Simulation summary

Within DFT (LDA), a sheet of SiTe [Cmc21] (3 layers) is found to have an ionization potential (IP) of 4.7 eV.

Within DFT-r2SCAN, a (010) film of Bi5Sb7 (about 13 Å thick ({11-20} on the underlying hexagonal axes), with As for the outermost Sb) is found to have an ionization potential (IP) of 4.5 eV.

The (1 0 0) surface plane of BaFeLaO4 [I4mm] (9.4 Å film) was studied in DFT-HSE06, where its ionization potential (IP) equals 3.5 eV.

Within vdW-DF2, a (010) film of Ca2PbSnO6 (about 12 Å thick (on the ordered crystal's own axes)) is found to have an ionization potential (IP) of 6.4 eV.

The (1 1 0) surface plane of Bi3InTe6 [Cmc21] (9.6 Å film) was studied in DFT-r2SCAN, where its ionization potential (IP) equals 5.6 eV.

The (11-20) surface plane of Bi2CaLi2Na2 [R-3m] (12.3 Å film) was studied in DFT (LDA), where its ionization potential (IP) equals 3.9 eV.

The (0 1 0) surface plane of ordered Ga0.6Al0.4P [Imm2] (9.6 Å film) was studied in DFT-PBEsol, where its ionization potential (IP) equals 5.6 eV.

Within DFT-PBEsol, the (001) surface of CuBiO3 [P21/c] (4.2 Å film) is found to have an ionization potential (IP) of 5.3 eV.